{"compound": "Sn3PtS7Te", "space_group": "R3m", "system": "Bi substituting for Sn, 1 in 6", "method": "r2SCAN+D3(BJ)", "substitution energy [eV]": 1.2}
{"compound": "(112̄0) InSnBi surface", "space_group": "P3m1", "system": "3.4 Å thick", "method": "r2SCAN+SOC", "remark": "doubtful: it includes the strain energy of another functional's geometry", "surface energy [J/m²]": 0.3}